Computed values

| Compound | Space group | Functional | Result |
|---|---|---|---|
| C1b MnCoSb | - | r²SCAN | unscreened plasma energy of the conduction electrons 3.69 eV; lowest plasmon energy 16.34 eV; opaque-surface solar absorptance α$_{sol}$ 52 %; visible light transmission (VLT) through a 10 nm film 22 %; average imaginary part of the interband relative permittivity (800–2500 nm) 15 |
| MgAg7Zn5 | Imm2 | r²SCAN | unscreened plasma energy of the conduction electrons 6.75 eV; minimum principal-axis bare plasma energy ħω_p,min 6.38 eV; lowest plasmon energy 8.16 eV; quasi-static Q$_{LSPR}$ (−ε$_{1}$/ε$_{2}$) at 633 nm 1.0; opaque-surface solar absorptance α$_{sol}$ 21 %; visible light transmission (VLT) through a 10 nm film 21 % |
| ScZr$_{2}$Cu | P4mm, no. 99 | r²SCAN | unscreened plasma energy of the conduction electrons 3.16 eV; minimum principal-axis bare plasma energy ħω_p,min 2.84 eV; lowest plasmon energy 14.76 eV; quasi-static Q$_{LSPR}$ (−ε$_{1}$/ε$_{2}$) at 633 nm 0.29; opaque-surface solar absorptance α$_{sol}$ 38 %; visible light transmission (VLT) through a 10 nm film 26 % |
| LaCo$_{2}$Ru | R$\bar{3}$m, no. 166 | r²SCAN | unscreened plasma energy of the conduction electrons 2.78 eV; minimum principal-axis bare plasma energy ħω_p,min 1.45 eV; lowest plasmon energy 9.41 eV; opaque-surface solar absorptance α$_{sol}$ 42 %; visible light transmission (VLT) through a 10 nm film 16 %; width of the energy range where the principal components of Re ε differ in sign 0.00 eV |
| La$_{2}$Ir$_{9}$B$_{6}$ | P6/mmm, no. 191 | r²SCAN | unscreened plasma energy of the conduction electrons 3.93 eV; minimum principal-axis bare plasma energy ħω_p,min 3.36 eV; lowest plasmon energy 8.11 eV; opaque-surface solar absorptance α$_{sol}$ 53 %; visible light transmission (VLT) through a 10 nm film 34 %; width of the energy range where the principal components of Re ε differ in sign 0.00 eV |
| NiGeTe$_{4}$ | P2/m, no. 10 | r2SCAN+rVV10 | unscreened plasma energy of the conduction electrons 3.82 eV; minimum principal-axis bare plasma energy ħω_p,min 3.72 eV; lowest plasmon energy 17.82 eV; quasi-static Q$_{LSPR}$ (−ε$_{1}$/ε$_{2}$) at 633 nm 0.33; opaque-surface solar absorptance α$_{sol}$ 42 %; visible light transmission (VLT) through a 10 nm film 31 % |
| W$_{2}$Rh$_{5}$Pt | Amm2, no. 38 | r²SCAN | unscreened plasma energy of the conduction electrons 3.76 eV; minimum principal-axis bare plasma energy ħω_p,min 3.70 eV; opaque-surface solar absorptance α$_{sol}$ 37 %; visible light transmission (VLT) through a 10 nm film 8 %; width of the energy range where the principal components of Re ε differ in sign 0.00 eV; average imaginary part of the interband relative permittivity (800–2500 nm) 42 |
| BaCu$_{4}$F$_{12}$ | Im$\bar{3}$m, no. 229 | r²SCAN | unscreened plasma energy of the conduction electrons 2.11 eV; lowest plasmon energy 2.77 eV; width of the transparency window above the plasmon 8.12 eV; opaque-surface solar absorptance α$_{sol}$ 64 %; visible light transmission (VLT) through a 10 nm film 69 %; average imaginary part of the interband relative permittivity (800–2500 nm) 1.2 |
| BaCaAgAu | Amm2 | r²SCAN | unscreened plasma energy of the conduction electrons 3.83 eV; minimum principal-axis bare plasma energy ħω_p,min 2.95 eV; lowest plasmon energy 7.77 eV; quasi-static Q$_{LSPR}$ (−ε$_{1}$/ε$_{2}$) at 633 nm 0.59; opaque-surface solar absorptance α$_{sol}$ 42 %; visible light transmission (VLT) through a 10 nm film 44 % |
| Sc4MgRu3 | P4/mmm | r²SCAN | unscreened plasma energy of the conduction electrons 3.80 eV; minimum principal-axis bare plasma energy ħω_p,min 3.34 eV; lowest plasmon energy 12.78 eV; quasi-static Q$_{LSPR}$ (−ε$_{1}$/ε$_{2}$) at 633 nm 0.05; opaque-surface solar absorptance α$_{sol}$ 44 %; visible light transmission (VLT) through a 10 nm film 27 % |
| ordered Zr$_{1.5}$Ti$_{0.5}$CSe | P3m1, no. 156 | r²SCAN | unscreened plasma energy of the conduction electrons 2.70 eV; minimum principal-axis bare plasma energy ħω_p,min 2.03 eV; lowest plasmon energy 20.23 eV; quasi-static Q$_{LSPR}$ (−ε$_{1}$/ε$_{2}$) at 633 nm 0.02; opaque-surface solar absorptance α$_{sol}$ 49 %; visible light transmission (VLT) through a 10 nm film 43 % |
| WRh$_{2}$Cu | Pmmn, no. 59 | r²SCAN | unscreened plasma energy of the conduction electrons 4.43 eV; minimum principal-axis bare plasma energy ħω_p,min 3.22 eV; lowest plasmon energy 20.99 eV; opaque-surface solar absorptance α$_{sol}$ 39 %; visible light transmission (VLT) through a 10 nm film 13 %; width of the energy range where the principal components of Re ε differ in sign 0.00 eV |
| Hf2ZrZn | P4/mmm | r²SCAN | unscreened plasma energy of the conduction electrons 4.20 eV; minimum principal-axis bare plasma energy ħω_p,min 2.80 eV; lowest plasmon energy 16.48 eV; quasi-static Q$_{LSPR}$ (−ε$_{1}$/ε$_{2}$) at 633 nm 0.07; opaque-surface solar absorptance α$_{sol}$ 42 %; visible light transmission (VLT) through a 10 nm film 22 % |
| Y$_{3}$Mg$_{3}$CuAuGa | P$\bar{6}$, no. 174 | r²SCAN | unscreened plasma energy of the conduction electrons 3.50 eV; minimum principal-axis bare plasma energy ħω_p,min 2.19 eV; lowest plasmon energy 12.38 eV; quasi-static Q$_{LSPR}$ (−ε$_{1}$/ε$_{2}$) at 633 nm 0.33; opaque-surface solar absorptance α$_{sol}$ 37 %; visible light transmission (VLT) through a 10 nm film 26 % |
| CuZnSn | F-43m | r²SCAN | unscreened plasma energy of the conduction electrons 8.29 eV; lowest plasmon energy 13.71 eV; opaque-surface solar absorptance α$_{sol}$ 26 %; visible light transmission (VLT) through a 10 nm film 17 %; average imaginary part of the interband relative permittivity (800–2500 nm) 18 |
| Ru5Ir3 | Cmmm | r²SCAN | unscreened plasma energy of the conduction electrons 9.47 eV; quasi-static Q$_{LSPR}$ (−ε$_{1}$/ε$_{2}$) at 633 nm 0.51; opaque-surface solar absorptance α$_{sol}$ 21 %; visible light transmission (VLT) through a 10 nm film 8 %; width of the energy range where the principal components of Re ε differ in sign 0.00 eV; average imaginary part of the interband relative permittivity (800–2500 nm) 49 |
| Y$_{4}$CTe$_{3}$ | Cmmm, no. 65 | r2SCAN+rVV10 | unscreened plasma energy of the conduction electrons 2.61 eV; minimum principal-axis bare plasma energy ħω_p,min 2.21 eV; lowest plasmon energy 15.74 eV; opaque-surface solar absorptance α$_{sol}$ 66 %; visible light transmission (VLT) through a 10 nm film 51 %; width of the energy range where the principal components of Re ε differ in sign 0.00 eV |
| ZrRhIr$_{2}$ | P4/mmm, no. 123 | r²SCAN | unscreened plasma energy of the conduction electrons 6.24 eV; minimum principal-axis bare plasma energy ħω_p,min 5.79 eV; lowest plasmon energy 13.18 eV; quasi-static Q$_{LSPR}$ (−ε$_{1}$/ε$_{2}$) at 633 nm 0.06; opaque-surface solar absorptance α$_{sol}$ 38 %; visible light transmission (VLT) through a 10 nm film 22 % |
| Zr$_{2}$CuZn$_{6}$ | P$\bar{3}$m1, no. 164 | r²SCAN | unscreened plasma energy of the conduction electrons 4.43 eV; lowest plasmon energy 14.10 eV; quasi-static Q$_{LSPR}$ (−ε$_{1}$/ε$_{2}$) at 633 nm 0.32; opaque-surface solar absorptance α$_{sol}$ 38 %; visible light transmission (VLT) through a 10 nm film 31 %; width of the energy range where the principal components of Re ε differ in sign 0.00 eV |
| Zr2TaTe6 | C2/m | r2SCAN+rVV10 | unscreened plasma energy of the conduction electrons 2.95 eV; minimum principal-axis bare plasma energy ħω_p,min 1.15 eV; lowest plasmon energy 17.51 eV; opaque-surface solar absorptance α$_{sol}$ 58 %; visible light transmission (VLT) through a 10 nm film 57 %; width of the energy range where the principal components of Re ε differ in sign 0.23 eV |
| CaMnB$_{4}$ | Cmmm, no. 65 | r²SCAN | unscreened plasma energy of the conduction electrons 1.57 eV; minimum principal-axis bare plasma energy ħω_p,min 1.42 eV; lowest plasmon energy 19.03 eV; opaque-surface solar absorptance α$_{sol}$ 54 %; visible light transmission (VLT) through a 10 nm film 22 %; width of the energy range where the principal components of Re ε differ in sign 0.00 eV |
| Pd$_{3}$Au$_{3}$Al | Cmmm, no. 65 | r²SCAN | unscreened plasma energy of the conduction electrons 5.33 eV; minimum principal-axis bare plasma energy ħω_p,min 5.15 eV; quasi-static Q$_{LSPR}$ (−ε$_{1}$/ε$_{2}$) at 633 nm 0.39; opaque-surface solar absorptance α$_{sol}$ 36 %; visible light transmission (VLT) through a 10 nm film 30 %; width of the energy range where the principal components of Re ε differ in sign 0.00 eV |
| YRuIrSi$_{2}$ | I$\bar{4}$m2, no. 119 | r²SCAN | unscreened plasma energy of the conduction electrons 4.97 eV; minimum principal-axis bare plasma energy ħω_p,min 4.28 eV; lowest plasmon energy 18.61 eV; opaque-surface solar absorptance α$_{sol}$ 47 %; visible light transmission (VLT) through a 10 nm film 30 %; width of the energy range where the principal components of Re ε differ in sign 0.00 eV |
| TaPd$_{6}$Au$_{5}$ | Cmmm, no. 65 | r²SCAN | unscreened plasma energy of the conduction electrons 4.22 eV; minimum principal-axis bare plasma energy ħω_p,min 3.89 eV; lowest plasmon energy 22.60 eV; quasi-static Q$_{LSPR}$ (−ε$_{1}$/ε$_{2}$) at 633 nm 0.06; opaque-surface solar absorptance α$_{sol}$ 37 %; visible light transmission (VLT) through a 10 nm film 15 % |